{"compound": "interstitial H in amorphous In-Ga-Zn-O with an In:Ga:Zn atomic ratio of 2:2:1", "system": "charge +1, H bonded to an O whose neighbours are Zn at 2.08 Å, Zn at 2.08 Å, In at 2.18 Å, next O at 1.8 Å from the H", "method": "DFT (r2SCAN)", "remark": "a learned potential made the glass; this method's wavenumbers just missed their lab check", "harmonic O-H stretch wavenumber [cm-1]": 3274, "O-H bond length [Å]": 0.988, "Bader charge of H [e]": 0.61}
{"compound": "interstitial H in amorphous In-Ga-Zn-O with an In:Ga:Zn atomic ratio of 2:3:1", "system": "q = +1, H attached to an O that binds Zn at 2.05 Å, In at 2.15 Å and In at 2.54 Å, with the second-nearest O 1.72 Å from H", "method": "DFT (r2SCAN)", "remark": "a learned potential made the glass; this method's wavenumbers just missed their lab check", "harmonic O-H stretch wavenumber [cm-1]": 3040, "O-H bond length [Å]": 1.001, "Bader charge of H [e]": 0.62}
{"compound": "H interstitial in an amorphous In-Zn mixed oxide (In:Zn = 1:2 by moles of metal)", "system": "charge +1, H bonded to an O whose neighbours are Zn at 1.99 Å, Zn at 2.01 Å, In at 2.21 Å, next O at 1.42 Å from the H", "method": "DFT (r2SCAN)", "remark": "a learned potential made the glass; this method's wavenumbers just missed their lab check", "harmonic O-H stretch wavenumber [cm-1]": 2497, "O-H bond length [Å]": 1.026, "Bader charge of H [e]": 0.62}
{"compound": "interstitial H in a-InGaZnO₄ at a reduced density of 4.75 g/cm³", "system": "total charge -1, hydroxyl O with neighbours Ga (1.82 Å) and In (2.24 Å), 1.58 Å between H and the next O", "method": "DFT (r2SCAN)", "remark": "a learned potential made the glass; this method's wavenumbers just missed their lab check", "harmonic O-H stretch wavenumber [cm-1]": 2837, "O-H bond length [Å]": 1.006, "Bader charge of H [e]": 0.62}
{"compound": "interstitial H in amorphous In-Ga-Zn-O with an In:Ga:Zn atomic ratio of 3:2:1", "system": "total charge -1, hydroxyl O with neighbours Ga (1.92 Å) and In (2.21 Å), 2.44 Å between H and the next O", "method": "DFT (r2SCAN)", "remark": "a learned potential made the glass; this method's wavenumbers just missed their lab check", "harmonic O-H stretch wavenumber [cm-1]": 3709, "O-H bond length [Å]": 0.968, "Bader charge of H [e]": 0.59}
{"compound": "interstitial H in amorphous In-Ga-Zn oxide (In:Ga:Zn = 4:1:1)", "system": "charge +1, as a hydroxyl whose O is bonded to Ga at 1.96 Å, In at 2.28 Å, In at 2.35 Å, with the next O 2.37 Å from H", "method": "DFT (r2SCAN)", "remark": "a learned potential made the glass; this method's wavenumbers just missed their lab check", "harmonic O-H stretch wavenumber [cm-1]": 3654, "O-H bond length [Å]": 0.972, "Bader charge of H [e]": 0.60}
{"compound": "interstitial H in amorphous In-Ga oxide (In:Ga = 1:5)", "system": "charge -1, as a hydroxyl whose O is bonded to Ga at 1.99 Å, Ga at 2.18 Å, In at 2.25 Å, with the next O 2.29 Å from H", "method": "DFT (r2SCAN)", "remark": "a learned potential made the glass; this method's wavenumbers just missed their lab check", "harmonic O-H stretch wavenumber [cm-1]": 3730, "O-H bond length [Å]": 0.967, "Bader charge of H [e]": 0.57}
{"compound": "H interstitial in an amorphous In-Ga mixed oxide (In:Ga = 2:1 by moles of metal)", "system": "q = +1, O–H group with O–In = 2.15, 2.20, 2.25 Å and H···O = 1.98 Å to the next O", "method": "DFT (r2SCAN)", "remark": "a learned potential made the glass; this method's wavenumbers just missed their lab check", "harmonic O-H stretch wavenumber [cm-1]": 3336, "O-H bond length [Å]": 0.986, "Bader charge of H [e]": 0.61}
{"compound": "interstitial H in amorphous In-Ga-Zn-O with an In:Ga:Zn atomic ratio of 5:1:6", "system": "charge +1, H bonded to an O whose neighbours are In at 2.24 Å, In at 2.25 Å, Zn at 2.27 Å, next O at 2.44 Å from the H", "method": "DFT (r2SCAN)", "remark": "a learned potential made the glass; this method's wavenumbers just missed their lab check", "harmonic O-H stretch wavenumber [cm-1]": 3677, "O-H bond length [Å]": 0.970, "Bader charge of H [e]": 0.56}
{"compound": "H interstitial in an amorphous In-Ga mixed oxide (In:Ga = 3:1 by moles of metal)", "system": "q = -1, O–H group with O–In = 2.12, 2.23, 2.25 Å and H···O = 1.92 Å to the next O", "method": "DFT (r2SCAN)", "remark": "a learned potential made the glass; this method's wavenumbers just missed their lab check", "harmonic O-H stretch wavenumber [cm-1]": 3359, "O-H bond length [Å]": 0.984, "Bader charge of H [e]": 0.60}
{"compound": "H interstitial in an amorphous Ga-Zn mixed oxide (Ga:Zn = 1:5 by moles of metal)", "system": "charge -1 (hydroxyl), O–Zn bond lengths 1.93 and 1.95 Å, H to next O 1.83 Å", "method": "DFT (r2SCAN)", "remark": "a learned potential made the glass; this method's wavenumbers just missed their lab check", "harmonic O-H stretch wavenumber [cm-1]": 3406, "O-H bond length [Å]": 0.980, "Bader charge of H [e]": 0.61}
{"compound": "interstitial H in amorphous In-Ga-Zn-O with an In:Ga:Zn atomic ratio of 4:2:3", "system": "q = +1, H attached to an O that binds Zn at 2.14 Å, In at 2.16 Å and In at 2.34 Å, with the second-nearest O 2.02 Å from H", "method": "DFT (r2SCAN)", "remark": "a learned potential made the glass; this method's wavenumbers just missed their lab check", "harmonic O-H stretch wavenumber [cm-1]": 3620, "O-H bond length [Å]": 0.972, "Bader charge of H [e]": 0.60}
{"compound": "interstitial H in amorphous In-Zn oxide (In:Zn = 1:5)", "system": "charge -1, as a hydroxyl whose O is bonded to Zn at 1.92 Å, Zn at 1.93 Å, with the next O 1.62 Å from H", "method": "DFT (r2SCAN)", "remark": "a learned potential made the glass; this method's wavenumbers just missed their lab check", "harmonic O-H stretch wavenumber [cm-1]": 3073, "O-H bond length [Å]": 0.994, "Bader charge of H [e]": 0.62}
{"compound": "interstitial H in amorphous In-Ga-Zn-O with an In:Ga:Zn atomic ratio of 1:3:6", "system": "q = -1, O–H group with O–Zn = 1.97, 2.10, 2.12 Å and H···O = 2.1 Å to the next O", "method": "DFT (r2SCAN)", "remark": "a learned potential made the glass; this method's wavenumbers just missed their lab check", "harmonic O-H stretch wavenumber [cm-1]": 3588, "O-H bond length [Å]": 0.973, "Bader charge of H [e]": 0.61}
{"compound": "interstitial H in amorphous In-Ga-Zn-O with an In:Ga:Zn atomic ratio of 10:1:1", "system": "q = -1, H attached to an O that binds Zn at 2.06 Å, In at 2.24 Å and In at 2.30 Å, with the second-nearest O 2.59 Å from H", "method": "DFT (r2SCAN)", "remark": "a learned potential made the glass; this method's wavenumbers just missed their lab check", "harmonic O-H stretch wavenumber [cm-1]": 3664, "O-H bond length [Å]": 0.972, "Bader charge of H [e]": 0.59}
{"compound": "interstitial H in amorphous In-Ga-Zn-O with an In:Ga:Zn atomic ratio of 1:4:1", "system": "hydroxyl O bridging Ga at 2.02 Å, Zn at 2.04 Å and In at 2.29 Å, 2.11 Å between H and the next-closest O, defect in the -1 state", "method": "DFT (r2SCAN)", "remark": "a learned potential made the glass; this method's wavenumbers just missed their lab check", "harmonic O-H stretch wavenumber [cm-1]": 3605, "O-H bond length [Å]": 0.974, "Bader charge of H [e]": 0.58}